First-principles data

compound; symmetry; theory; result; experiment
monoclinic Br4ORbTa; C2, #5; r2SCAN+rVV10 shifted to the HSE06 gap; "refractive index at long wavelengths 2.05; electronic permittivity 4.21; refractive index at 589 nm 2.16; birefringence at long wavelengths 0.151; birefringence at 589 nm 0.207; Abbe number 12"; -
orthorhombic Cs4LiNp3O12; Immm, #71; r2SCAN shifted to the HSE06 gap; "refractive index at long wavelengths 1.97; electronic permittivity 3.90; refractive index at 589 nm 2.02; birefringence at long wavelengths 0.029; birefringence at 589 nm 0.035; Abbe number 26"; -
monoclinic CaTb2Te4; P2/m, #10; r2SCAN+rVV10 shifted to the HSE06 gap; "refractive index at long wavelengths 2.76; electronic permittivity 7.61; refractive index at 589 nm 3.28; birefringence at long wavelengths 0.171; birefringence at 589 nm 0.425; onset of direct absorption at 1 per μm 2.35 eV"; -
orthorhombic Bi2O5Zn; Pbca, #61; r2SCAN shifted to the HSE06 gap; "refractive index at long wavelengths 2.40; electronic permittivity 5.77; refractive index at 589 nm 2.73; birefringence at long wavelengths 0.053; birefringence at 589 nm 0.157; onset of direct absorption at 1 per μm 1.83 eV"; -
monoclinic Cl5CoPbRb; C2/c, #15; r2SCAN+U+rVV10 shifted to the HSE06 gap; "refractive index at long wavelengths 1.77; electronic permittivity 3.13; refractive index at 589 nm 1.81; birefringence at long wavelengths 0.032; birefringence at 589 nm 0.034; Abbe number 26"; -
rhombohedral barium aluminum tantalate; R-3m, #166; r2SCAN shifted to the HSE06 gap; "refractive index at long wavelengths 1.99; electronic permittivity 3.94; refractive index at 589 nm 2.02; birefringence at long wavelengths 0.002; birefringence at 589 nm 0.003; Abbe number 41"; -
monoclinic K2Ni(CO3)2·4H2O; P21/c, #14; r2SCAN+U+rVV10 shifted to the HSE06 gap; "refractive index at long wavelengths 1.55; electronic permittivity 2.41; refractive index at 589 nm 1.57; birefringence at long wavelengths 0.062; birefringence at 589 nm 0.065; Abbe number 69"; -
triclinic Ag2BaGeSTe3; P1, #1; r2SCAN+rVV10 shifted to the HSE06 gap; "refractive index at long wavelengths 2.94; electronic permittivity 8.63; refractive index at 589 nm 3.45; birefringence at long wavelengths 0.224; birefringence at 589 nm 0.540; onset of direct absorption at 1 per μm 0.67 eV"; -
orthorhombic AsBiSr2Zn; Cmc21, #36; r2SCAN+rVV10 shifted to the HSE06 gap; "refractive index at long wavelengths 3.17; electronic permittivity 10.1; refractive index at 589 nm 3.95; birefringence at long wavelengths 0.391; birefringence at 589 nm 0.278; onset of direct absorption at 1 per μm 1.46 eV"; -
monoclinic C4Fe3O12Tl; C2, #5; r2SCAN+U shifted to the HSE06 gap; "refractive index at long wavelengths 2.01; electronic permittivity 4.04; refractive index at 589 nm 2.05; birefringence at long wavelengths 0.215; birefringence at 589 nm 0.551; onset of direct absorption at 1 per μm 0.89 eV"; -
triclinic C6H7N2NaO6; P-1, #2; r2SCAN+rVV10 shifted to the HSE06 gap; "refractive index at long wavelengths 1.65; electronic permittivity 2.73; refractive index at 589 nm 1.68; birefringence at long wavelengths 0.266; birefringence at 589 nm 0.294; Abbe number 30"; -
monoclinic In3NdSe6Y2; C2/m, #12; r2SCAN+rVV10 shifted to the HSE06 gap; "refractive index at long wavelengths 2.91; electronic permittivity 8.47; refractive index at 589 nm 3.41; birefringence at long wavelengths 0.165; birefringence at 589 nm 0.410; onset of direct absorption at 1 per μm 2.11 eV"; -
monoclinic AmEu2O6Ta; P21/c, #14; r2SCAN shifted to the HSE06 gap; "refractive index at long wavelengths 2.91; electronic permittivity 8.46; refractive index at 589 nm 1.84; birefringence at long wavelengths 0.686; birefringence at 589 nm 0.800; onset of direct absorption at 1 per μm 1.21 eV"; -
monoclinic CrMnO6Te; C2/c, #15; r2SCAN+U shifted to the HSE06 gap; "refractive index at long wavelengths 2.61; electronic permittivity 6.81; refractive index at 589 nm 2.24; birefringence at long wavelengths 0.299; birefringence at 589 nm 0.614; onset of direct absorption at 1 per μm 1.50 eV"; -
triclinic Cl7MoOSe; P-1, #2; r2SCAN+U+rVV10 shifted to the HSE06 gap; "refractive index at long wavelengths 2.16; electronic permittivity 4.67; refractive index at 589 nm 2.32; birefringence at long wavelengths 0.091; birefringence at 589 nm 0.145; Abbe number 7.6"; -
triclinic MnO24P6V5; P1, #1; r2SCAN+U shifted to the HSE06 gap; "refractive index at long wavelengths 2.29; electronic permittivity 5.23; refractive index at 589 nm 1.85; birefringence at long wavelengths 0.639; birefringence at 589 nm 0.123; onset of direct absorption at 1 per μm 0.82 eV"; -
monoclinic CrF5Sr; C2/c, #15; r2SCAN+U shifted to the HSE06 gap; "refractive index at long wavelengths 1.45; electronic permittivity 2.12; refractive index at 589 nm 1.46; birefringence at long wavelengths 0.034; birefringence at 589 nm 0.036; Abbe number 74"; -
triclinic NaO8Se2Tm; P-1, #2; r2SCAN shifted to the HSE06 gap; "refractive index at long wavelengths 1.74; electronic permittivity 3.03; refractive index at 589 nm 1.76; birefringence at long wavelengths 0.057; birefringence at 589 nm 0.059; Abbe number 54"; -
rhombohedral AgCa3S8Y3; R-3m, #166; r2SCAN shifted to the HSE06 gap; "refractive index at long wavelengths 2.35; electronic permittivity 5.51; refractive index at 589 nm 2.48; birefringence at long wavelengths 0.053; birefringence at 589 nm 0.064; onset of direct absorption at 1 per μm 2.81 eV"; -
Ag3BiF6; P21/c; r2SCAN shifted to the HSE06 gap; "refractive index at long wavelengths 1.78; electronic permittivity 3.16; refractive index at 589 nm 1.82; birefringence at long wavelengths 0.020; birefringence at 589 nm 0.025; Abbe number 27"; -
rock-salt PbSe; Fm-3m; r2SCAN+rVV10 shifted to the HSE06 gap; "refractive index at long wavelengths 4.10; electronic permittivity 16.8; refractive index at 589 nm 5.34; onset of direct absorption at 1 per μm 0.94 eV; theoretical onset above band gap 0.21 eV; onset of direct absorption at 10 per μm 1.77 eV"; refractive index 4.54 (NaCl-type, at 6000 nm), electronic permittivity 24 (cubic)
cubic NbO6Rb2U; Fm-3m, #225; r2SCAN+U shifted to the HSE06 gap; "refractive index at long wavelengths 2.13; electronic permittivity 4.55; refractive index at 589 nm 2.20; Abbe number 22; onset of direct absorption at 1 per μm 4.46 eV; theoretical onset above band gap 0.90 eV"; -
trigonal BaGeIrO6; P312, #149; r2SCAN shifted to the HSE06 gap; "refractive index at long wavelengths 2.29; electronic permittivity 5.26; refractive index at 589 nm 2.52; birefringence at long wavelengths 0.319; birefringence at 589 nm 0.605; onset of direct absorption at 1 per μm 1.74 eV"; -
monoclinic C6H6Br3N; P21/m, #11; r2SCAN+rVV10 shifted to the HSE06 gap; "refractive index at long wavelengths 1.83; electronic permittivity 3.36; refractive index at 589 nm 1.88; birefringence at long wavelengths 0.407; birefringence at 589 nm 0.459; Abbe number 24"; -
orthorhombic NpO5Pb2; Immm, #71; r2SCAN shifted to the HSE06 gap; "refractive index at long wavelengths 2.33; electronic permittivity 5.42; refractive index at 589 nm 2.43; birefringence at long wavelengths 0.130; birefringence at 589 nm 0.141; Abbe number 16"; -
tetragonal CaF6NaV; P42nm, #102; r2SCAN+U shifted to the HSE06 gap; "refractive index at long wavelengths 1.44; electronic permittivity 2.07; refractive index at 589 nm 1.45; birefringence at long wavelengths 0.017; birefringence at 589 nm 0.018; Abbe number 78"; -
Na3AlS3; P21/c; r2SCAN shifted to the HSE06 gap; "refractive index at long wavelengths 1.91; electronic permittivity 3.66; refractive index at 589 nm 1.97; birefringence at long wavelengths 0.018; birefringence at 589 nm 0.021; Abbe number 23"; -
monoclinic CuLaSTe; P21/c, #14; r2SCAN shifted to the HSE06 gap; "refractive index at long wavelengths 3.17; electronic permittivity 10.0; refractive index at 589 nm 3.78; birefringence at long wavelengths 0.179; birefringence at 589 nm 0.464; onset of direct absorption at 1 per μm 1.10 eV"; -
(ClF2)(AsF6); C2/c; r2SCAN+rVV10 shifted to the HSE06 gap; "refractive index at long wavelengths 1.50; electronic permittivity 2.26; refractive index at 589 nm 1.52; birefringence at long wavelengths 0.195; birefringence at 589 nm 0.208; Abbe number 52"; -
triclinic Co2MnO24P6Ti3; P1, #1; r2SCAN+U shifted to the HSE06 gap; "refractive index at long wavelengths 1.84; electronic permittivity 3.39; refractive index at 589 nm 1.92; birefringence at long wavelengths 0.018; birefringence at 589 nm 0.014; onset of direct absorption at 1 per μm 2.31 eV"; -
trigonal CrF6InSn; P3m1, #156; r2SCAN+U+rVV10 shifted to the HSE06 gap; "refractive index at long wavelengths 1.86; electronic permittivity 3.47; refractive index at 589 nm 1.93; birefringence at long wavelengths 0.037; birefringence at 589 nm 0.034; Abbe number 15"; -
monoclinic Cl6DyNa3; P21/c, #14; r2SCAN+rVV10 shifted to the HSE06 gap; "refractive index at long wavelengths 1.67; electronic permittivity 2.80; refractive index at 589 nm 1.70; birefringence at long wavelengths 0.007; birefringence at 589 nm 0.008; Abbe number 44"; -